Computed values

gallium zinc oxide (amorphous, 1 Ga per 5 Zn), Zn atom (bonded to 4 O; 1.99 Å from the defect) at an O vacancy (charge +2; the missing O was bonded to 1 Ga and 3 Zn; nearest metals Zn at 2.0 Å, Zn at 2.4 Å, Zn at 2.6 Å, Ga at 2.6 Å and Zn at 3.0 Å)
functional: r²SCAN
remark: such values missed their lab check; a learned potential made the glass
⁶⁷Zn C_Q: -12.4 MHz
electric field gradient asymmetry parameter: 0.59

amorphous In-Ga-Zn-O (In:Ga:Zn = 1:3:6), Zn atom (bonded to 4 O; 3.93 Å from the defect) at an O vacancy (charge 0; the missing O was bonded to 4 Zn; nearest metals Zn at 1.6 Å, Zn at 1.8 Å, Zn at 1.9 Å, Zn at 2.6 Å and Ga at 3.5 Å)
functional: HSE06 on r²SCAN geometries
remark: such values missed their lab check; a learned potential made the glass
⁶⁷Zn C_Q: 29.2 MHz

amorphous In-Zn oxide (In:Zn = 1:3), Zn atom (bonded to 5 O; 3.75 Å from the defect) at an O vacancy holding one H (charge -1; as H on metal; the missing O was bonded to 1 In and 3 Zn; nearest metals In at 1.7 Å, Zn at 1.9 Å, Zn at 2.0 Å, Zn at 2.2 Å and Zn at 3.1 Å)
functional: r²SCAN
remark: such values missed their lab check; a learned potential made the glass; it may ionize in a larger cell; metals trap two of the electrons, and in HSE06 such forms are almost never as stable as charge +1
⁶⁷Zn C_Q: -13.9 MHz
electric field gradient asymmetry parameter: 0.69

indium zinc oxide (amorphous, 1 In per 2 Zn), Zn atom (with a share of the trapped electrons; neighbours O at 1.87, 2.04 and 2.07 Å; nearest metal Zn at 2.41 Å; 1.91 Å from the defect) at an O vacancy with one H 2.9 Å away (charge -1; as H on metal; the missing O was bonded to 1 In and 3 Zn; the metals nearest to the vacant site are Zn at 1.5 Å, Zn at 1.6 Å, Zn at 1.9 Å, In at 2.7 Å and In at 2.9 Å)
functional: HSE06 on r²SCAN geometries
remark: such values missed their lab check; a learned potential made the glass; metals trap two of the electrons, and in HSE06 such forms are almost never as stable as charge +1
⁶⁷Zn C_Q: -25.5 MHz
electric field gradient asymmetry parameter: 0.62

indium zinc oxide (amorphous, 1 In per 5 Zn), Zn atom (bonded to 4 O; 2.83 Å from the defect) at interstitial H (charge +1; as a hydroxyl; nearest metals Zn at 2.4 Å, Zn at 2.4 Å, Zn at 2.5 Å, Zn at 2.8 Å and Zn at 2.8 Å)
functional: r²SCAN
remark: such values missed their lab check; a learned potential made the glass
⁶⁷Zn C_Q: 25.2 MHz
electric field gradient asymmetry parameter: 0.69

gallium zinc oxide (amorphous, 1 Ga per 2 Zn), Zn atom (bonded to 4 O at 1.87 to 2.16 Å), quenched, defect-free, sample ID 4
functional: r²SCAN
remark: such values missed their lab check; a learned potential made the glass
⁶⁷Zn C_Q: 28.6 MHz
electric field gradient asymmetry parameter: 0.78